Computed values

formula; space group; case; method; remark; result
hawleyite (CdS); -; Zr incorporated on the Cd sublattice, optimal growth conditions for doping, Zr at -2.26 eV and Cd at 0 eV on a chemical-potential scale where the pure elements are 0; r²SCAN with HSE06 band edges + a polaron self-interaction correction; not checked against measurements; E_f(q = +1, EF = E_VBM) -0.35 eV
HfZrO4; Cmmm; Al on Zr's site, in the growth that favours it most, with chemical potentials relative to the elements of -6.62 eV for Al and -9.04 eV for Zr; r²SCAN with HSE06 band edges + a polaron self-interaction correction; "the host itself is unstable; the chemical potentials are unsure; not checked against measurements"; E_f(q = 0, EF = E_VBM) 2.15 eV
rhombohedral LiNbO3; R3c, #161; B interstitial, growth conditions chosen to minimise the dopant's formation energy, B chemical potential -1.21 eV referenced to the element; r²SCAN with HSE06 band edges; "a lower state may be missing; not checked against measurements"; "E_f(q = +3, EF = E_VBM) -9.97 eV; E_f(q = +1, EF = E_VBM) -1.36 eV; E_f(q = -1, EF = E_VBM) 8.52 eV; defect formation energy at mid-gap -2.43 eV"
3R-InSe; -; Sn incorporated on the Se sublattice, Wyckoff 3a site with 3 In neighbours, mean distance 2.65 Å, under the most favourable growth conditions, Δμ_Sn = -0.15 eV and Δμ_Se = -1.31 eV relative to the elemental phases; r²SCAN+rVV10 with HSE06 band edges; not checked against measurements; "E_f(q = -1, EF = E_VBM) 2.48 eV; E_f(q = -2, EF = E_VBM) 3.61 eV"
gallium phosphide (GaP); -; Co interstitial, growth conditions chosen to minimise the dopant's formation energy, Co chemical potential -0.28 eV referenced to the element; r²SCAN with HSE06 band edges; "a lower state may be missing; the defect may not keep this charge in a larger cell; not checked against measurements"; E_f(q = +2, EF = E_VBM) 1.61 eV
rhombohedral zinc indium gallium oxide (ZnInGaO4); R3m, #160; Re incorporated on the Ga sublattice, using elemental reference phases for the atomic chemical potentials; HSE; "a hybrid suits this metal reservoir poorly; not checked against measurements"; E_f(q = 0, EF = E_VBM) 4.21 eV
o-HfO2; Pca2_1, #29; Ag interstitial, growth conditions chosen to minimise the dopant's formation energy, Ag chemical potential 0 eV referenced to the element; r²SCAN with HSE06 band edges; "a lower state may be missing; not checked against measurements"; "E_f(q = +3, EF = E_VBM) 0.88 eV; E_f(q = +2, EF = E_VBM) 1.75 eV; E_f(q = +1, EF = E_VBM) 3.14 eV; E_f(q = 0, EF = E_VBM) 7.70 eV; E_f(q = -1, EF = E_VBM) 11.82 eV; defect formation energy at mid-gap 6.18 eV"
beta-SiC; -; Ru interstitial, growth conditions chosen to minimise the dopant's formation energy, Ru chemical potential -0.73 eV referenced to the element; r²SCAN with HSE06 band edges; "a lower state may be missing; not checked against measurements"; "E_f(q = +2, EF = E_VBM) 4.78 eV; E_f(q = +1, EF = E_VBM) 6.77 eV; defect formation energy at mid-gap 7.01 eV"
alpha-GeTe; -; Si incorporated on the Ge sublattice, optimal growth conditions for doping, Si at -0.11 eV and Ge at 0 eV on a chemical-potential scale where the pure elements are 0; r²SCAN+rVV10 with HSE06 band edges; "the defect may not keep this charge in a larger cell; not checked against measurements"; "E_f(q = -1, EF = E_VBM) 1.72 eV; E_f(q = -2, EF = E_VBM) 2.64 eV"
zinc-blende GaAs; F-43m; P on As's site, in the growth that favours it most, with chemical potentials relative to the elements of -0.14 eV for P and 0 eV for As; r²SCAN with HSE06 band edges; not checked against measurements; "E_f(q = 0, EF = E_VBM) 0.05 eV; defect formation energy at mid-gap 0.05 eV"
tetragonal HfSiO4; I4_1/amd, #141; Ge incorporated on the Si sublattice, optimal growth conditions for doping, Ge at -3.37 eV and Si at -7.1 eV on a chemical-potential scale where the pure elements are 0; r²SCAN with HSE06 band edges; not checked against measurements; "E_f(q = 0, EF = E_VBM) 0.28 eV; E_f(q = -1, EF = E_VBM) 6.49 eV; E_f(q = -2, EF = E_VBM) 12.12 eV; defect formation energy at mid-gap 0.28 eV"
2H-WSe2; P63/mmc; Mn on W's site, in the growth that favours it most, with chemical potentials relative to the elements of -1.79 eV for Mn and -1.45 eV for W; r²SCAN+rVV10 with HSE06 band edges; "a lower state may be missing; not checked against measurements"; E_f(q = +1, EF = E_VBM) 1.50 eV
rhombohedral lead zirconium titanium oxide (Pb2ZrTiO6); R3m, #160; Al incorporated on the Ti sublattice, optimal growth conditions for doping, Al at -6.62 eV and Ti at -8.05 eV on a chemical-potential scale where the pure elements are 0; r²SCAN with HSE06 band edges; not checked against measurements; "E_f(q = +1, EF = E_VBM) 1.75 eV; E_f(q = -1, EF = E_VBM) 1.97 eV; defect formation energy at mid-gap 0.03 eV"
sinoite (Si2ON2); -; Cd incorporated on the Si sublattice, optimal growth conditions for doping, Cd at 0 eV and Si at -1.69 eV on a chemical-potential scale where the pure elements are 0; r²SCAN with HSE06 band edges; "not converged with the cell's size; an unsure finite-size correction; not checked against measurements"; "E_f(q = -3, EF = E_VBM) 18.23 eV; E_f(q = -4, EF = E_VBM) 23.58 eV"
zinc-blende InP; F-43m; Bi on In's site, in the growth that favours it most, with chemical potentials relative to the elements of 0 eV for Bi and -0.71 eV for In; r²SCAN+rVV10 with HSE06 band edges; not checked against measurements; "E_f(q = +2, EF = E_VBM) 0.46 eV; E_f(q = +1, EF = E_VBM) 0.65 eV; E_f(q = 0, EF = E_VBM) 1.41 eV; defect formation energy at mid-gap 1.35 eV"
alpha-As2Te3; -; Hf incorporated on the As sublattice, at the 4i position with 6 Te nearest neighbours, average bond length 2.87 Å, under the growth conditions giving the lowest formation energy, Δμ(Hf) = -2.98 eV, Δμ(As) = 0 eV vs. the elemental references; r²SCAN+rVV10 with HSE06 band edges + a hydrogenic model with r²SCAN's band mass; not checked against measurements; E_f(q = 0, EF = E_VBM) 0.88 eV
indium arsenide (InAs); -; I incorporated on the As sublattice, optimal growth conditions for doping, I at -1.06 eV and As at -0.72 eV on a chemical-potential scale where the pure elements are 0; r²SCAN+rVV10 with HSE06 band edges; "not converged with the cell's size; not checked against measurements"; "E_f(q = +2, EF = E_VBM) -0.02 eV; defect formation energy at mid-gap 0.41 eV"
cubic SrTiO3; Pm-3m, #221; Y incorporated on the Ti sublattice, optimal growth conditions for doping, Y at -8.04 eV and Ti at -8.87 eV on a chemical-potential scale where the pure elements are 0; r²SCAN with HSE06 band edges; not checked against measurements; "E_f(q = +1, EF = E_VBM) 2.89 eV; E_f(q = -1, EF = E_VBM) 2.89 eV; defect formation energy at mid-gap 1.23 eV"
alpha-Si3N4; P31c; interstitial Ti, in the growth that favours it most, with chemical potentials relative to the elements of -1.67 eV for Ti; r²SCAN with HSE06 band edges; "a lower state may be missing; the defect may not keep this charge in a larger cell; an unsure finite-size correction; not checked against measurements"; E_f(q = +4, EF = E_VBM) -2.49 eV
anatase TiO2; I41/amd; interstitial Au, in the growth that favours it most, with chemical potentials relative to the elements of 0 eV for Au; r²SCAN with HSE06 band edges; "a lower state may be missing; not checked against measurements"; "E_f(q = +3, EF = E_VBM) -3.64 eV; E_f(q = +2, EF = E_VBM) -1.16 eV; E_f(q = +1, EF = E_VBM) 1.09 eV"
indium nitride (InN); -; O interstitial, μ_O − μ_O(elemental) = -3.1 eV; r²SCAN with HSE06 band edges; "an unsure finite-size correction; a lower state may be missing; not checked against measurements"; "E_f(q = +2, EF = E_VBM) 2.84 eV; E_f(q = +1, EF = E_VBM) 2.95 eV; defect formation energy at mid-gap 3.29 eV"
As2Se3; C2/m; B on As's site, on the 4i site with 6 Se neighbours at a mean 2.69 Å, in the growth that favours it most, with chemical potentials relative to the elements of -0.44 eV for B and -0.26 eV for As; r²SCAN+rVV10 with HSE06 band edges; not checked against measurements; "E_f(q = 0, EF = E_VBM) 0.79 eV; E_f(q = -1, EF = E_VBM) 2.10 eV; E_f(q = -2, EF = E_VBM) 2.42 eV; defect formation energy at mid-gap 0.79 eV"
α-GeSe; -; Zn incorporated on the Ge sublattice, optimal growth conditions for doping, Zn at -1.21 eV and Ge at 0 eV on a chemical-potential scale where the pure elements are 0; r²SCAN+rVV10 with HSE06 band edges; not checked against measurements; "E_f(q = 0, EF = E_VBM) 0.79 eV; E_f(q = -1, EF = E_VBM) 2.18 eV; E_f(q = -2, EF = E_VBM) 3.11 eV; defect formation energy at mid-gap 0.79 eV"
beta-MoSi2; P6222; H on Si's site, in the growth that favours it most, with chemical potentials relative to the elements of -0.71 eV for H and -0.49 eV for Si; r²SCAN with HSE06 band edges; "an unsure finite-size correction; not checked against measurements"; E_f(q = -3, EF = E_VBM) 1.56 eV